Calculated properties

Conduction electrons in AgGa(SeO4)2 in C2/m was studied in HSE06 + spin-orbit coupling, where its Seebeck coefficient at 300 K (doping 1e+18 per cm³) equals -383 μV/K, its Seebeck coefficient at 300 K (doping 1e+19 per cm³) equals -194 μV/K and its Seebeck coefficient at 300 K (doping 1e+20 per cm³) equals -59 μV/K.
Hole carriers in Ba3Sc2O5Se in P4/mmm was studied in r2SCAN + spin-orbit coupling, where its Seebeck coefficient at 300 K (doping 1e+18 per cm³) equals 531 μV/K, its Seebeck coefficient at 300 K (doping 1e+19 per cm³) equals 333 μV/K, its Seebeck coefficient at 300 K (doping 1e+20 per cm³) equals 145 μV/K and its Seebeck coefficient at 300 K (doping 1e+21 per cm³) equals 57 μV/K.
Within HSE06 + spin-orbit coupling, electrons in NbO(PO4) in P4/n is found to have a Seebeck coefficient at 300 K (doping 1e+18 per cm³) of -688 μV/K, a Seebeck coefficient at 300 K (doping 1e+19 per cm³) of -490 μV/K, a Seebeck coefficient at 300 K (doping 1e+20 per cm³) of -295 μV/K and a Seebeck coefficient at 300 K (doping 1e+21 per cm³) of -128 μV/K.
Holes in MgGeAs2 in I-42d was studied in HSE06 + spin-orbit coupling, where its Seebeck coefficient at 300 K (doping 1e+18 per cm³) equals 364 μV/K, its Seebeck coefficient at 300 K (doping 1e+19 per cm³) equals 196 μV/K, its Seebeck coefficient at 300 K (doping 1e+20 per cm³) equals 105 μV/K and its Seebeck coefficient at 300 K (doping 1e+21 per cm³) equals 42 μV/K.